The reaction O-H* + Ru(cymene)(chd) → O-Ru(chd)(cymene·H)* (Ru(cymene)(chd) = (1,3-cyclohexadiene)(p-cymene)ruthenium) on amorphous TiO2 with 4.1 OH per nm² (1.46 nm² cell) was studied in rev-vdW-DF2//r2SCAN+rVV10 (remark: not checked against measurements; one patch of a glass that a learned potential made), where its E(adsorbed products) − E(separated reactants) equals -0.77 eV.
Within PBE0-D3(BJ)//ωB97X-D3(BJ), dissociative ionization of gas-phase V(O)H by electron impact to give VO⁺ + H + 2e⁻ (remark: not checked against measurements) is found to have a 0 K thermochemical limit for the reaction of 9.76 eV.